| crystal | system | method | r(Hf–F) of the scissile bond [angstrom] | Hf-F MBO (bond broken on reaction) | r(H–Si) of the scissile bond [angstrom] | H-Si MBO (bond broken on reaction) | d(Hf–Si) for the bond formed by the reaction [angstrom] | Mayer bond order of the Hf–Si bond formed in the reaction |
|---|---|---|---|---|---|---|---|---|
| the product complex of the gas-phase silylation HfF4 + SiH2Cl2 → Hf(SiHCl2)F3 + HF | singlet | ωB97X-D3(BJ) | 2.31 | 0.28 | 2.70 | 0.00 | 2.76 | 0.78 |